r²SCAN gives substitutional Sn on the Si site at the C core of the vacancy Frank partial in carborundum (P63mc) (polytype 4H, Burgers vector b = 1/4[0001], line sense ⟨11-20⟩, fault lying in (0001), best core structure located, defects 12.3 Å apart along the core) a dNN(Sn) at the dislocation core, q = 0 of 2.09 angstrom, a Loewdin partial charge of the tin atom at the dislocation core, for overall defect charge 0 of 1.01 e, a lowest-energy site to core center distance (q = 0) of 2.5 angstrom and a ΔV/V (Voronoi) of its most favorable site in the clean core (q = 0) of 10.4 %.
r²SCAN gives an additional tin atom in the amorphous ZrO2 matrix (total cell charge 0, mean over cells of the lowest-energy site) (remark: this method missed its lab check; a learned potential made the glass) a nearest-neighbour distance from Sn of 2.22 angstrom.